DFT results

## gaseous bis(cyclopentadienyl)iron (FeCp2), Fe atom (bonded to 10 C), molecule in vacuo
r2SCAN+rVV10 results
bond length d(Fe-C): 2.03 Å